Simulation summary

cubic InAl3P4 (space group #215), Cu substituting for In, alloy with an ordered atomic arrangement / DD-RSH-CAM / shortest Cu–P bond length, q = 0: 2.35 Å / off-center displacement of Cu (charge state 0): 0.16 Å / shortest Cu–P bond length, q = -1: 2.39 Å / off-center displacement of Cu (charge state -1): 0.01 Å / shortest Cu–P bond length, q = -2: 2.36 Å / off-center displacement of Cu (charge state -2): 0.00 Å
reaction Rh(CH2CHCH2)(CO)2* → Rh(CO)2* + CH2CHCH2* on Si-terminated MnP-type RhSi(011) (axes b < a < c) precovered with 7.6 Cl per nm², A = 1.58 nm² / harmonic transition-state theory on optB88-vdW//rev-vdW-DF2 (remark: the same calculation in rev-vdW-DF2 missed its lab check on clean surfaces' barriers; the barrier may be too high, as the path starts above the reactants' lowest state; the layer rearranges into a higher form than its reference, and a lower one may exist; may be too fast, as any rise to the separated fragments isn't counted) / log10 of the reactive uptake coefficient at 300 °C, excluding site blocking by the layer: -3.3
Mo in the symmetric tilt Σ3(112)/[1-10] GB of fcc Ir, replacing Ir at the most compressed boundary site, coverage of one solute atom per 0.72 nm² / r2SCAN (remark: this method missed its lab check) / segregation energy ΔE_seg from a bulk Ir substitutional site (negative if bound): 0.10 eV
Ge(100)-(2×1) with each dimer capped by two H, one per atom, plus 18.8 adsorbed O per nm², reaction O(g) → O(surface), cell area 1.28 nm² / RPBE//r2SCAN+rVV10 (remark: r2SCAN+rVV10 missed its lab check on metals; a rebuilt layer, which a real surface needn't reach) / average reaction energy from zero to this coverage: -5.17 eV
Ga-Zn-O in the amorphous phase (Ga:Zn at. ratio 1:5), Zn atom (bonded to 4 O; 2.80 Å from the defect) at interstitial H (charge -1; as H on metal; nearest metals Zn at 1.6 Å, Zn at 1.7 Å, Zn at 2.8 Å, Zn at 3.1 Å and Zn at 3.2 Å) / HSE06 on r2SCAN geometries (remark: such values missed their lab check; a learned potential made the glass; usually not the lowest form at this charge; includes a lasting rearrangement of the glass) / C_Q (e²qQ/h) of ⁶⁷Zn: 28.0 MHz
amorphous Ga-Zn oxide (Ga:Zn = 1:1), Ga atom (bonded to 4 O; 2.96 Å from the defect) at an O vacancy (charge +2; the missing O was bonded to 4 Zn; nearest metals Zn at 1.8 Å, Zn at 2.1 Å, Zn at 2.4 Å, Zn at 2.5 Å and Ga at 3.0 Å) / r2SCAN (remark: not checked against measurements; a learned potential made the glass; without the cell's charged background, about 0.2 eV higher per unit of positive charge; with the core hole its sign may differ) / initial-state Ga 1s binding energy relative to the average for gallium in the defect-free film: 0.28 eV / initial-state ΔBE(Ga 1s) vs. the same atom without the defect: -0.33 eV
monoclinic ZrO2 (space group P21/c), Nb on Zr's site next to a vacancy of O, charge 0, spin 1/2, on the O site with 4 Zr at a mean 2.21 Å, about C1 symmetry, nucleus: Zr with 7 O at 2.05 to 2.28 Å, 3.41 Å from the atom with the most spin / HSE06 (remark: hardly checked against measurements for such a metal; the isotropic part is numerically unsure by about 3 MHz; the isotropic part lacks core polarization) / smallest-magnitude principal value of the ⁹¹Zr hyperfine tensor: -8.18 MHz / zirconium-91 principal hyperfine coupling (intermediate in magnitude): -9.00 MHz / ⁹¹Zr principal hyperfine coupling constant of largest magnitude: -9.82 MHz
clean ZrN(100) surface, ordered monolayer of the phosphonic acid C12H27O3P (R-PO(OH)2 → RPO3H* + ½ H2, R = dodecyl), 1-molecule cell, 3.18 molecules/nm² / rev-vdW-DF2 / number of gauche torsions along the tails, Ng: 0 per cell / average number of bonds to the surface: 2 per molecule / mean O_ads–Zr_surf bond length: 2.21 Å
4H-SiC (space group #186), defect pair of S substituting for C and S substituting for C, 4H polytype, charge +1, spin 1/2, on the hexagonal site of C and the quasi-cubic site of C, about Cs symmetry, nucleus: S with 4 Si at 2.17 to 2.55 Å, part of the defect, 3.36 Å from the atom with the most spin / HSE06 / ³³S nuclear quadrupole coupling constant: 10.9 MHz / EFG asymmetry (Vxx − Vyy)/Vzz: 0.01 / atomic spin population (Voronoi partitioning): 0.002 electrons / Ns↑ − Ns↓ in the atom's PAW sphere: 0.001 electrons
monoclinic Ga2O3, Pb substituting for Ga, on Ga bonded to 6 O at 2.00 Å on average, magnetization 0 μB per cell at charge +1 and 1 μB per cell at charge 0 / HISS + one-dimensional multiphonon theory with HSE06 coupling (remark: one charge is never the lowest (negative U); from an extrapolated curve; near or past the s-wave limit, so it only shows fast capture; such values missed their lab check badly, and real capture can be far faster) / electron capture cross-section σn at 300 K via direct multiphonon emission, defect charge q = +1 before capture: 2.4e-12 cm²
elementary step *CH2N → *CH2 + *N on the Ni/Si-terminated (010) facet of NiSi in the cell setting with b < a < c / r2SCAN+rVV10//rev-vdW-DF2 (remark: the same calculation in rev-vdW-DF2 missed its lab check) / reaction barrier measured from the adsorbed reactant: 1.36 eV
reaction AlCpI* → AlI* + (Cp)* on Al/Cu-terminated θ-CuAl2(101) / rev-vdW-DF2 (remark: this method puts whole depositions too far uphill) / reaction energy with each species adsorbed separately: -0.01 eV
monoclinic HfO2 (space group P21/c), S on O's site next to Sc on Hf's site, in its lowest form at each charge / DD-r2SCAN (remark: not checked against measurements) / lowest eigenvalue of the elastic dipole tensor in charge state -1, with the Fermi level at the VBM (positive for lattice expansion): -2.0 eV / middle principal elastic dipole moment at charge -1, Fermi level at VBM (sign convention: positive expands the crystal): 11.5 eV / largest principal elastic dipole component, q = -1, Fermi level referenced to and set at the VBM (positive sign for lattice dilation): 22.3 eV
Sr-doped polar orthorhombic HfO2 (Pca2₁) with Sr on 6.25% of cation sites and charge-compensating vacancies on 3.12% of O sites, ε = 0% (biaxial), (111) film, Hf30Sr2O62 SQS supercell, uniform P reversal along the tetragonal-mediated path / HSE06 on r2SCAN+rVV10 geometries (remark: the tetragonal structure is distorted) / computed VBM–CBM gap (at the transition state): 5.28 eV
C-type Y2O3, Fe substituting for Y, charge 0, spin 5/2, on the Y site with 6 O at a mean 2.28 Å, about S6 symmetry, nucleus: O with 1 Fe at 2.13 Å and 3 Y at 2.27 to 2.32 Å, 2.13 Å from the atom with the most spin, mean of 6 alike / HSE06 / spin-up minus spin-down p occupation in the atom's PAW sphere: 0.086 electrons
reactant complex of the gas-phase oxidative addition Ir(C2H4)(acac) + SiH2Cl2 → IrH(SiHCl2)(C2H4)(acac), singlet; acac: acetylacetonate / ωB97X-D3(BJ) / entropy relative to the separated reactants at 298 K and 1 bar: -182.2 J/(mol K) / Ir–Cl distance for the extra bond between the two reactants: 2.32 Å / MBO of the extra Ir–Cl bond between the two reactants: 0.77 / sum of Hirshfeld charges on the atoms of the first reactant: 0.29 e
hydroxylated α-Al2O3(0001) (15.3 bridging OH/nm²), surface O atom (bonded to H and 2 Al, and to Al of the adsorbate; level with the adsorbate-free surface's top heavy atom; one of 2 alike) beside the adsorbed product of the step O-H* + AlMe2(OiPr) → O-AlMe(OiPr)* + CH4, adsorbate coverage of 0.73 per nm² / PBEsol ΔSCF on r2SCAN+rVV10 geometries (remark: its lab check passed, but had no case like this; the product may have lower forms) / EB(O 1s) (adsorbate-free surface E_vac = 0, calibrated to one experimental line): 536.35 eV / EB(O 1s) − EB(substrate O 1s): 2.01 eV
cubic Pt(465) surface (space group #225), off-cut from (111), not reconstructed / LDA on rescaled PBEsol geometries (remark: not checked against measurements) / work function Φ: 5.91 eV [measured: Pt (Fm-3m): work function = 5.3 eV (in vacuum)]
dissociation of adsorbed CH3OH to adsorbed CH3O and H on Mo(321) with 1.8 preadsorbed acetylacetonate ligands per nm², 1.67 nm² cell, acac: acetylacetonate / rev-vdW-DF2 (remark: not checked against measurements; the layer has a lower arrangement that the search missed) / reaction energy with each species adsorbed separately: -1.88 eV
HI adsorbed on Ru(0001) with a precoverage of 5.9 C2H5 nm⁻², A = 1.02 nm² / optB88-vdW//rev-vdW-DF2 (remark: the same calculation in rev-vdW-DF2 missed its lab check on clean surfaces; an adsorbed state may be short-lived; it binds differently on the clean surface) / adsorption energy penalty vs. the clean surface (positive = weaker binding): 0.46 eV
Ga-Zn-O in the amorphous phase (Ga:Zn at. ratio 5:1), O atom (bonded to 3 Ga; 3.74 Å from the defect) at interstitial H (charge -1; as a hydroxyl; nearest metals Ga at 2.3 Å, Ga at 2.4 Å, Ga at 2.4 Å, Zn at 2.7 Å and Ga at 3.1 Å) / HSE06 on r2SCAN geometries (remark: such values missed their lab check; a learned potential made the glass; metals trap two of the electrons; includes a lasting rearrangement of the glass) / oxygen-17 quadrupolar coupling C_Q: 6.47 MHz
1L SnGeSeTe (SnS-type, top Ge/Se, bottom Sn/Te), relaxed from a polar initial structure / HSE06 on r2SCAN+rVV10 geometries (remark: not checked against measurements; another form is lower than the polar one) / valence band maximum relative to the vacuum above, at 0.80 of the way from Γ to X: -4.811 eV / CBM at Y vs. vacuum (top surface): -3.653 eV
gas-phase reaction Sr(C5Me5)2 + HF → Sr(C5Me5)F + C5Me5H / transition-state theory on PBE0-D3(BJ) (remark: not checked against measurements; the saddle lies below the separated products; the reactants first form a complex; the barrier from the reactants' complex may be much higher; at the collision or kT/h limit) / log10(k_obs/s⁻¹) under pseudo-first-order conditions, 100 Pa co-reactant, 300 °C: 6.9
bare bixbyite In2O3(111), N atom (bonded to 2 C and Si, and to In of the surface; one of 2 alike) of intact adsorbed SiMe2(NMe2)2, coverage 0.56 per nm² / PBEsol ΔSCF on r2SCAN+rVV10 geometries (remark: not checked against measurements) / N 1s XPS chemical shift vs. N bonded to 2 C and one Si in gas-phase BDMADMS: 1.14 eV